DFT results

Formula & Case & Method & Remark & Density of atomic contacts across the interface between film-side Zr and electrode-side Ti [per nm²] & Shortest Zr(film)–Ti(electrode) distance [Å] & ⟨d⟩ of Zr(film)–Ti(electrode) contacts [Å] \\
\hline
a shorted capacitor of polar (Pca21) Hf0.5Zr0.5O2 (001) between Ti-ended TiN(111) electrodes & 8 cation planes thick, ordered alloy, rock-salt TiN strained to fit the film, single domain, polarization counted from cubic fluorite, with Sn in place of all the outermost cations at its top interface, polarized away from the top interface, at the interface that the polarization points toward & r2SCAN+rVV10 & not checked against measurements; an interface reacted; the film became distorted at an interface; the film reconstructed here & 12.6 & 2.94 & 3.34 \\